DFT results

[DFT-LDA] MgTe (space group F-43m): Poisson's ratio (Hill average) = 0.357, longitudinal speed of sound in a polycrystal = 3.753 km/s, transverse speed of sound in a polycrystal = 1.768 km/s, elastic Debye temperature = 186.1 K
[revPBE] half-Heusler YNiBi (space group #216), biaxially strained by -1.5% in the (001) plane (remark: without LO-TO splitting): highest zone-center phonon frequency = 184 cm⁻¹
[r2SCAN+D3(BJ)] BiNbTe₄ (space group #11), at a pressure of 3 GPa: density of states within about 0.4 eV of the Fermi level = 0.573 states/eV per atom
[MACE-MPA-0 (machine-learned potential)] AlP (space group Pa-3), on the lattice of AlAs: longitudinal speed of sound in a polycrystal = 6.770 km/s, transverse speed of sound in a polycrystal = 4.153 km/s, elastic Debye temperature = 488.4 K [measured: unstrained AlP (F-43m): Debye temperature = 687 K (300 K)]